First-principles data

Within DFT-HSE06, orthorhombic Cd$_3$BeTe$_2$Se$_2$ (space group Cmm2, No. 35) is found to have a mean Te NN distance of 2.483 Å.

triclinic MgCaP$_2$TeSe$_5$ (space group P1, No. 1) was studied in HSE06+D3, where its mean Te NN distance equals 2.418 Å.

monoclinic Cu$_2$Sc$_2$Ba$_2$Te$_3$Se$_3$ (space group Cm, No. 8) was studied in DFT-r2SCAN, where its mean Te NN distance equals 2.605 Å and its mean Se NN distance equals 2.440 Å.

Within rVV10, ordered PdSe₀.₅Te₀.₅S (space group P1, No. 1) is found to have a mean Te NN distance of 2.525 Å.

ordered BTe₀.₅Se₀.₅S (space group P-1, No. 2) was studied in HSE06+D3, where its mean Te NN distance equals 2.126 Å.